r²SCAN-D4/SMD//B3LYP-D4 run on the aqueous cleavage of the Ge-O bond of Ge(OH)F2-OSiH3 (a cluster model of SiGe's oxide) by OH⁻, 3 further explicit waters, etchant at 1 mol/L, an alternative to the lowest path found, associative path (remark: this method missed its lab check) finished: activation free energy at 25 °C (largest rise from the reactants or any earlier minimum) = 41.8 kJ/mol
LC-ωPBE-D3(BJ)/SMD//B3LYP-D4 run on reaction of the ZrO2 model cluster Zr(OH)3-OZr(OH)3 with HF2⁻ and NH4⁺ in water that breaks the Zr–O bond, 3 further explicit waters, etchant at 1 mol/L, its parts already together, a path on which the metal first binds the new group (remark: this method missed its lab check; the metal has fewer neighbors than in many solids, so may react far more easily than its film; the metal may hold too few waters; ωB97M-V's barriers on metals are below measured ones; forms with a further bridge, which can be much lower, were left out) finished: activation free energy at 25 °C (largest rise from the reactants or any earlier minimum) = 47.5 kJ/mol, common logarithm of the transition-state theory (TST) rate per bond per second with 1 molar pre-associated etchant at 25 °C = 4.5
r²SCAN-D4/SMD//B3LYP-D4 run on the aqueous cleavage of the Ga-As bond of Ga(OH)2(H2O)-AsH2 (a cluster model of GaAs) by HF, no further explicit waters, etchant at 1 mol/L, a path on which the metal first binds the new group (remark: this method missed its lab check; the metal has fewer neighbors than in many solids, so may react far more easily than its film; the metal may hold too few waters; ωB97M-V's barriers on metals are below measured ones) finished: activation free energy at 25 °C (largest rise from the reactants or any earlier minimum) = 74.0 kJ/mol, base-10 logarithm of the per-bond Eyring rate in s⁻¹ at 25 °C and an etchant concentration of 1 mol L⁻¹ = -0.2
LC-ωPBE-D3(BJ)/SMD//B3LYP-D4 run on hydrolysis of the Si–C bond of Si(OH)3-CH3 (a low-k organosilicate cluster model) in aqueous solution, 6 further explicit waters, in pure water, dissociative path (remark: this method missed its lab check) finished: activation free energy at 25 °C (largest rise from the reactants or any earlier minimum) = 195.3 kJ/mol, common logarithm of the transition-state theory (TST) rate per bond per second in pure water at 25 °C = -21.4
ωB97M-V/SMD//B3LYP-D4 run on silicon nitride wet-etch step in which H2O cleaves the Si-N bond of the model cluster SiF3-NHSiF3 in aqueous solution, 3 further explicit waters, in pure water, associative path (remark: this method missed its lab check; ωB97M-V's Si-N barriers are far below those from measured etch rates) finished: activation free energy at 25 °C (largest rise from the reactants or any earlier minimum) = 35.0 kJ/mol, common logarithm of the transition-state theory (TST) rate per bond per second in pure water at 25 °C = 6.7
ωB97M-V/SMD//B3LYP-D4 run on reaction Si(SiH3)F2-SiH3 + OH⁻ (Si-Si cleavage, aqueous, Si cluster model), 1 further explicit water, etchant at 1 mol/L, associative path (remark: this method missed its lab check; with so few waters the barrier may be far off) finished: activation free energy at 25 °C (largest rise from the reactants or any earlier minimum) = 39.0 kJ/mol, base-10 logarithm of the per-bond Eyring rate in s⁻¹ at 25 °C and an etchant concentration of 1 mol L⁻¹ = 6.0
ωB97M-V/SMD//B3LYP-D4 run on the aqueous cleavage of the Ga-As bond of GaCl2(H2O)-AsH2 (a cluster model of GaAs) by HBr, 3 further explicit waters, etchant at 1 mol/L, its parts already together, an alternative to the lowest path found, a path on which the metal first binds the new group (remark: this method missed its lab check; the metal has fewer neighbors than in many solids, so may react far more easily than its film; the metal may hold too few waters; ωB97M-V's barriers on metals are below measured ones) finished: activation free energy at 25 °C (largest rise from the reactants or any earlier minimum) = 47.2 kJ/mol
r²SCAN-D4/SMD//B3LYP-D4 run on MoO2(OH)-OMoO2OH + NH2OH(aq) (Mo–O cleavage, attack via the etchant's O, MoO3 cluster model), 3 further explicit waters, etchant at 1 mol/L, a path on which the metal first binds the new group (remark: this method missed its lab check; the metal has fewer neighbors than in many solids, so may react far more easily than its film; the metal may hold too few waters; ωB97M-V's barriers on metals are below measured ones; forms with a further bridge, which can be much lower, were left out) finished: activation free energy at 25 °C (largest rise from the reactants or any earlier minimum) = 36.1 kJ/mol, base-10 logarithm of the per-bond Eyring rate in s⁻¹ at 25 °C and an etchant concentration of 1 mol L⁻¹ = 6.5
PBE0-D3(BJ)/SMD//B3LYP-D4 run on aqueous oxidation of the Si-Si bond of Si(OSiH3)(SiH3)(OH)-SiH3 (a cluster model of silicon with oxygen) by peracetic acid, 3 further explicit waters, etchant at 1 mol/L, an alternative to the lowest path found, multistep oxidation (remark: this method missed its lab check) finished: activation free energy at 25 °C (largest rise from the reactants or any earlier minimum) = 72.5 kJ/mol
r²SCAN-D4/SMD//B3LYP-D4 run on Al–N bond cleavage in AlCl2(H2O)-NH2 (a cluster model of AlN) by OH⁻ in aqueous solution, 3 further explicit waters, etchant at 1 mol/L, hydrolysis (remark: this method missed its lab check; the metal has fewer neighbors than in many solids, so may react far more easily than its film; the metal may hold too few waters; ωB97M-V's barriers on metals are below measured ones) finished: activation free energy at 25 °C (largest rise from the reactants or any earlier minimum) = 30.6 kJ/mol, base-10 logarithm of the per-bond Eyring rate in s⁻¹ at 25 °C and an etchant concentration of 1 mol L⁻¹ = 7.4
ωB97M-V/C-PCM//B3LYP-D4 run on SiH2(SiH3)-H + H2O2 + NH3 reaction in water oxidizing the Si-H bond (silicon cluster model), 3 further explicit waters, etchant at 1 mol/L, its parts already together, multistep oxidation (remark: this method missed its lab check) finished: activation free energy at 25 °C (largest rise from the reactants or any earlier minimum) = 115.4 kJ/mol, common logarithm of the transition-state theory (TST) rate per bond per second with 1 molar pre-associated etchant at 25 °C = -7.4
ωB97M-V/SMD//B3LYP-D4 run on breaking of the Y-O bond in a cluster model of Y2O3, YF2(H2O)-OY(OH)2(H2O), on reaction with H3PO4 in the aqueous phase, 3 further explicit waters, etchant at 1 mol/L, an alternative to the lowest path found, a path on which the metal first binds the new group (remark: this method missed its lab check; the metal has fewer neighbors than in many solids, so may react far more easily than its film; the metal may hold too few waters; ωB97M-V's barriers on metals are below measured ones; forms with a further bridge, which can be much lower, were left out) finished: activation free energy at 25 °C (largest rise from the reactants or any earlier minimum) = 46.5 kJ/mol